Simulation summary

Calculations on the Li–Ge pair (neutral atoms, isolated) (putative electronic ground state) with scalar-relativistic r2SCAN yield a HOMO eigenvalue at an interatomic distance of 0.7 Å of -5.39 eV, a HOMO eigenvalue at an interatomic distance of 0.8 Å of -5.20 eV, a HOMO eigenvalue at an interatomic distance of 0.9 Å of -5.00 eV, a HOMO eigenvalue at an interatomic distance of 1 Å of -4.81 eV, a HOMO eigenvalue at an interatomic distance of 1.1 Å of -4.60 eV and a HOMO eigenvalue at an interatomic distance of 1.2 Å of -4.41 eV.

With harmonic transition-state theory on rev-vdW-DF2, we obtain for the dissociation of adsorbed Rh(CH2CHCH2)3 into adsorbed Rh(CH2CHCH2)2(CH2CHCH) and H on H-precovered Rh(111) (5.1 H atoms per nm²) (in-plane cell area 1.57 nm²) (remark: this method missed its lab check on clean surfaces' barriers; any barrier to entering the layer is left out; may be too fast, as any rise to the separated fragments isn't counted) a log10 of the reactive sticking coefficient at 300 °C, neglecting site blocking by the layer of 0.0.

Calculations on nickel monosilicide in No. 62 (Ni excess of 0.2 at.%) with RPBE + dilute-defect thermodynamics (remark: the same calculation in r2SCAN missed its lab check on diffusion in compounds) yield an effective diffusion activation energy, Si vacancy mechanism, c direction, 300 °C, including vacancy formation and migration of 1.90 eV, a c-axis effective activation energy for diffusion mediated by Ni interstitials at 300 °C, E_f + E_m of 2.26 eV and a c-axis effective activation energy for diffusion mediated by Si interstitials at 300 °C, E_f + E_m of 4.41 eV.

With RPBE-D3//r2SCAN+rVV10, we obtain for TiCl4 adsorbate on a bare m-HfO2(001) slab (not dissociated, surface concentration 0.95E14 cm-2) (remark: not checked against measurements; the surface is metastable, as it has a lower form; at best metastable, as a reacted form is lower in r2SCAN+rVV10) an adsorbate binding energy E_b (more negative = stronger binding) of -2.03 eV.

With transition-state theory on rev-vdW-DF2//r2SCAN+rVV10, we obtain for tricarbonyl(2,3-dimethylbutadiene)ruthenium adsorbed on pristine W(110) (in-plane cell area 1.13 nm², pressure of the gas 10 Pa) (remark: this method missed its lab check on desorption) a log10 of the equilibrium site occupancy (fraction of sites) by the intact molecule at 250 °C, neglecting reactions of 0.0.

Calculations on an O atom (neighbours Ga at 1.91 Å (which has 3 O), Zn at 1.95 Å (3 O), Zn at 2.06 Å (4 O), Zn at 2.14 Å (4 O); 2.7 Å from the defect) at an O vacancy (charge +1; the missing O was bonded to 2 Ga and 3 Zn; nearest metals Ga at 1.6 Å, Zn at 2.3 Å, Zn at 2.4 Å, Ga at 2.4 Å and Zn at 2.4 Å) in low-density amorphous InGaZnO4 (5.53 g/cm³) with HSE06 on r2SCAN geometries (remark: a learned potential made the glass; this form is never the stable one in HSE06) yield a s-projected atomic spin population (PAW sphere) of 0.010 electrons and an α minus β p-electron population in the atom's PAW sphere of 0.065 electrons.

Calculations on the reaction [VO(C2HO4)(OH)(H2O)2]⁺(aq) ⇌ [VO(C2O4)(OH)(H2O)2](aq) + H⁺(aq) (ligand, in any protonation state: oxalate) with r2SCAN-D4/SMD//B3LYP-D4 with 12 explicit outer waters (remark: the same calculation in ωB97M-V/SMD missed its lab check; the method's mean absolute error on like measurements is 2.6 log units; a species often fell apart among outer waters) yield an ionisation constant pKa at 25 °C of -6.3.

Calculations on the reaction [C2H3O2]* + Mo(NMe2)4 → NMe2* + [C2H3O2]Mo(NMe2)3 (Mo(NMe2)4 = tetrakis(dimethylamido)molybdenum) at a full inhibitor layer of acetic acid (bound by AcOH + NH2* → C2H3O2* + NH3; 4.3 per nm²), less one molecule per cell, on a-Si3N4 slab terminated by NH2 (4.3 nm⁻²) and NH (4.3 nm⁻²) (A = 1.16 nm² per cell) with r2SCAN+rVV10 (remark: an unconfirmed saddle; one patch of a glass that a learned potential made; the slab has a lower form) yield a length of the reacting Mo–O bond in the transition-state structure of 3.62 Å, a length of the reacting N–Si bond in the transition-state structure of 2.76 Å, a length of the reacting Mo–N bond in the transition-state structure of 2.08 Å and a length of the reacting O–Si bond in the transition-state structure of 1.69 Å.

With PBE0-D3(BJ)//ωB97X-D3(BJ), we obtain for the gas-phase dissociative ionization e⁻ + WF3Cl3 → WF2Cl3 + F⁺ + 2 e⁻ (remark: not checked against measurements) a thermochemical threshold at 0 K of 21.46 eV.

With PBEsol + Boltzmann transport with a constant mean free path, we obtain for rhodium silicide in No. 14 (r2SCAN-relaxed structure, a < b < c) (remark: the same calculation in r2SCAN missed its lab check) an orientation-averaged normal Hall coefficient at 295 K (low field, negative for n-type conduction) of 8.09 ×10⁻¹⁰ m³/C.

Calculations on anatase-type TiO2 with Ti-site co-doping by 1 Al and 1 V per 16 formula units (energetically preferred among sampled configurations, mechanically free, P1 structure, axes a ≤ b of the anatase parent cell) with DFT-PBEsol (remark: the same calculation in PBEsol on the r2SCAN+rVV10 structure missed its lab check) yield an ε_∞,aa of 6.74, a high-frequency dielectric constant along b of 6.66 and a high-frequency dielectric constant along c of 6.26.

Calculations on CH3CH2CH2* dissociation to CH3CH2CH* + H* on the Al3Sc(111) surface exposing both Al and Sc with rev-vdW-DF2 (remark: not checked against measurements) yield a reaction energy with each species adsorbed separately of -0.35 eV.